DFT results

When Ni_Ir in IrIn6 in #123 (1-in-4 replacement) is calculated with GGA-PBEsol, the density of states within about 0.4 eV of the Fermi energy is 0.478 states/eV per atom. We ran HSE on a (110) surface slab of MgTiCuIn (~11 Å thick, outermost In replaced by Al) and found that its theoretical VBM–CBM gap is 0.00 eV. When neutral Sc_i in Sc5Ni2Bi in #140 (supercell size: 32 atoms) is calculated with r²SCAN, the density of states within about 0.4 eV of the Fermi energy is 0.946 states/eV per atom. When AgP3O8 in #12 is calculated with r²SCAN (remark: doubtful), the hole effective mass (harmonic mean over directions) is 6.478 m_e. We ran GGA-PBEsol on Ca4Rh2Zn3 in #12 and found that its heat of formation is -0.35 eV/atom. We ran HSE on Pd substituting for Au (next to 2 Au and 10 Cu) in Au3Cu13 in Amm2 (1 in 6) and found that its density of states within about 0.4 eV of the Fermi energy is 0.233 states/eV per atom. When Br_I in Na2ScO6I in #148 (1-in-4 replacement) is calculated with HSE, the ΔE_sub is 5.09 eV. When Al substituting for In in Ag7In in Fm-3m (1 in 4) is calculated with HSE, the ΔE_sub is 0.09 eV. When KAg3ZrSe4 in #215 is calculated with HSE, the theoretical width of the largest electronic gap close to EF is 2.131 eV and the theoretical E_LUMO − E_HOMO is 2.131 eV. When the (010) Pt3Ni4 surface in #71 (t_film = 3.6 Å) is calculated with GGA-PBEsol, the density of states within about 0.2 eV of the Fermi energy is 1.734 states/eV per atom, the electron spin polarization in an energy window around EF is -56.43 % and the largest local magnetic moment (spin contribution) is 0.845 μB. We ran r²SCAN on neutral V_Nb in Ta2NbIr in #131 (supercell size: 32 atoms) and found that its density of states within about 0.4 eV of the Fermi energy is 0.602 states/eV per atom. When ZrNi2Ge3 in #139 is calculated with HSE (remark: doubtful: it includes the strain energy of another functional's geometry), the heat of formation is -0.54 eV/atom.